First-principles data

NaCdBi (P4/nmm)
functional: r2SCAN with spin-orbit coupling
minimum absolute energy difference ΔE between a Weyl/Dirac point and E_F calculated with r²SCAN: 0.03 eV
k-space separation of the Weyl nodes closest to the Fermi level (r2SCAN): 0.00 Å⁻¹